Calculated properties

## Ti5Al2C3 MAX phase
vdW-DF-C09 results
volume: 13.0 Å³/atom

## RuRh in #51
PET-OMat-S (machine-learned potential) results
volume: 13.9 Å³/atom

## BaCu2O3 in Cmmm
MACE-MPA-0 (machine-learned potential) results
volume: 15.5 Å³/atom

## TaNb10 in #12, at 5 GPa
GFN1-xTB (tight binding) results
volume: 18.1 Å³/atom

## Ca2LiIn3Al4 in #115
r2SCAN+rVV10 results
volume: 22.9 Å³/atom

## ordered CuI0.75Cl0.25 in #215
PET-OMAD-S+D3(BJ) (machine-learned potential) results
volume: 23.4 Å³/atom

## Zr3S2Se2Te2 in #164, +2% biaxial strain in the (0001) plane
rev-vdW-DF2 results
volume: 26.6 Å³/atom

## Sr3Pb5O8 in Cm
PBEsol results
volume: 17.6 Å³/atom

## Pt4MgGa5 in #8
HSEsol results
volume: 16.2 Å³/atom

## ZrIr2SiGe in #107, -4.5% uniaxial strain along [001]
r2SCAN results
volume: 15.8 Å³/atom

## Cu2CoI4 in #42
PBEsol results
volume: 29.2 Å³/atom

## C6Br4S4 in #14
rVV10 results
volume: 21.4 Å³/atom